{"formula": "TcMn2Os", "sg": "P4/mmm, tetragonal", "case": "(311) slab", "xc": "r²SCAN", "surface energy [J/m2]": 2.7}
{"formula": "AgAs2P", "sg": "I-42d, tetragonal", "case": "(100) slab", "xc": "r2SCAN+rVV10", "work function [eV]": 4.7}
{"formula": "CuB2O4", "sg": "I4_1/amd, tetragonal", "xc": "HSE06", "mean altermagnetic splitting in HSE06 [eV]": 0.030}
{"formula": "MnTa7Nb8S8", "sg": "P4mm", "xc": "r2SCAN+rVV10", "volume [Å³/atom]": 17}
{"formula": "La2MgGeO6", "sg": "Cc, monoclinic", "case": "(010) slab", "xc": "r²SCAN", "ionization energy [eV]": 6.2}
{"formula": "alpha-LiAlH4", "case": "(100) slab", "xc": "r²SCAN", "surface energy [J/m2]": 0.2}
{"formula": "YZnGaO4", "sg": "P-1, triclinic", "xc": "r²SCAN", "net moment [μB/atom]": 0.0}
{"formula": "Ge2TaSe4", "sg": "C2/m, monoclinic", "xc": "r2SCAN+rVV10", "net moment [μB/atom]": 0.0}